RPBE run on orthorhombic strontium magnesium tin selenide SrMgSnSe₄ (Fdd2, #43) finished: calculated minimum direct band gap = 1.89 eV
PBEsol-1/2 run on cubic copper(I) nitride (Pm3̄m, #221), r²SCAN-relaxed geometry finished: calculated minimum direct band gap = 1.84 eV; vs observed: Cu3N (Pm-3m): smallest direct gap 1.9 eV (direct Tauc gap, N-rich film sputtered in N2+Ar at 5.0 Pa, surface oxidised, transmission)
HISS run on half-Heusler DyNiSb, r²SCAN-relaxed geometry (remark: 4f levels left out) finished: calculated minimum direct band gap = 1.64 eV
r2SCAN0 run on wurtzite gallium nitride finished: formation energy from the elements = -0.7 eV/atom; vs observed: formation enthalpy -160 kJ/mol